First-principles data

formula & case & functional & remark & mixing energy relative to isostructural HfTiSe$_{4}$ and ZrTiSe$_{4}$ sheets [meV per atom] \\
\hline
HfZrTi2Se8 & sheet & SCAN & doubtful: it includes the strain energy of another functional's geometry & 0.269 \\